Computed values

We ran PET-OMat-S (machine-learned potential) on CsMnBiCl6 (P312) and found that its frequency of the lowest Γ-point optical mode (negative values denote imaginary frequencies) is 35.75 cm^-1.
We ran mBEEF on Ba<sub>2</sub>CdPb<sub>7</sub> (P-4m2, No. 115) and found that its volume per atom is 35.6 Å³ per atom.